Calculated properties

Crystal  Case  Functional  Remark  Result
dissociation of adsorbed SiH₂I₂ into adsorbed SiH₂I and I on the Cl-covered, Si-terminated NiSi₂(111) surface (8.7 Cl nm⁻²)  1.15 nm² of surface per periodic cell  rev-vdW-DF2  the barrier may be too high, as the path starts above the reactants' lowest state; the surface itself rearranges; the layer rearranges into a higher form than its reference, and a lower one may exist  I-Si bond length in the transition state (breaking bond) 2.77 Å; modulus of the imaginary harmonic frequency of the transition structure on a rigid slab 34 cm-1; net Bader charge on the adsorbate in the activated complex -0.04 e; zero-point energy contribution to the forward activation barrier -0.02 eV
the reaction SiH2I2* → SiH2I* + I* on Ni/Si-terminated NiSi(111) precovered with 1.9 Me-amd per nm²  1.54 nm² cell, Me-amd: N,N'-dimethylacetamidinate  rev-vdW-DF2  the saddle has no imaginary mode on a rigid slab; the layer rearranges into a higher form than its reference, and a lower one may exist; the search may have missed a lower arrangement of the layer; the barrier may be too low, as DFT didn't follow the whole path  I-Si bond length in the transition state (breaking bond) 2.73 Å; net Bader charge on the adsorbate in the activated complex -0.77 e